InGaO3(10-10) (P63/mmc) with a NbAs(101) (I41md) overlayer was studied in r²SCAN+rVV10, where its shortest distance across equals 1.95 Å and its interface dipole equals 0.223 eV.